DFT results

Formula, Space group, Theory, Largest longitudinal piezoelectric strain coefficient [pC/N], Largest longitudinal piezoelectric stress coefficient [C/m²], "Largest transverse coefficient e31,f of a clamped film [C/m²]", Hydrostatic piezoelectric coefficient [pC/N], Least principal strain coefficient in a field along the polar axis [pC/N], Largest piezoelectric shear coefficient [pC/N]
Al3CrO6, R3, DFT (r2SCAN), 1.4, 0.50, 0.31, 1.29, 0.2, 2.5